Simulation summary

We ran PBEsol on the (001) surface of ordered Ta$_{0.5}$Nb$_{0.5}$W$_{0.5}$Mo$_{1.5}$ [P2$_{1}$/m, #11] (d$_{slab}$ = 8.5 Å) and found that its electron work function is 4.2 eV.
We ran rVV10 on Nb substituting for Mo (next to 2 S, 3 Se and 1 Te) in Mo4S2Se5Te [Pm] (1 in 16) and found that its substitutional energy is -0.7 eV.
We ran LDA on the Te$_\text{i}^{×}$ defect in Ag$_{3}$Te (silver telluride) [C2/m, #12] (32-atom simulation cell) and found that its DOS within ~0.4 eV of E$_{F}$ is 0.272 states/eV per atom.
We ran optPBE-vdW on a neutral Zr vacancy in HfZrO4 [I41/amd] (24-atom cell) (remark: doubtful: the moment doesn't fit the electron count, so bands are partly filled on this k-mesh) and found that its total magnetic moment per cell is 3.703 μ_B and its largest atomic spin magnetic moment is 0.363 μ_B.
When a two-dimensional crystal of MnRhCl$_{6}$ (manganese rhodium chloride) [C2, #5] (1 ML) is calculated with HSE06, the theoretical band-gap energy is 1.4 eV.
When the In$_\text{Ge}$ defect in MgK$_{2}$GeS$_{4}$ [C2, #5] (site fraction 1/4) is calculated with vdW-DF2, the total magnetic moment per cell is 0.912 μ_B and the largest atomic spin magnetic moment is 0.135 μ_B.
When a neutral Bi-on-Ca antisite in CaPd3Bi [Imma] (30-atom cell) is calculated with r²SCAN, the DOS within ~0.4 eV of E$_{F}$ is 0.429 states/eV per atom.
We ran HSE06 on Ag$_{5}$Cu$_{3}$ intermetallic [Pmm2, #25] and found that its DOS within ~0.4 eV of E$_{F}$ is 0.239 states/eV per atom.
When In$_{3}$BiSb$_{2}$Te$_{9}$ [Cm, #8] is calculated with rev-vdW-DF2 (remark: doubtful: it includes the strain energy of another functional's geometry), the E$_{form}$ is -0.2 eV per atom.
We ran HSE06 on BaAg$_{2}$Sn$_{3}$ intermetallic [P6/mmm, #191] and found that its DOS within ~0.4 eV of E$_{F}$ is 0.340 states/eV per atom.
We ran TM on Sr2Au4Ge3As [P-4m2] and found that its DOS within ~0.4 eV of E$_{F}$ is 0.390 states/eV per atom.
When the (100) surface of ordered InP$_{0.5}$As$_{0.5}$ [Pmn2$_{1}$, #31] (d$_{slab}$ = 4.2 Å) is calculated with r²SCAN, the conduction band minimum below the vacuum level is 3.5 eV.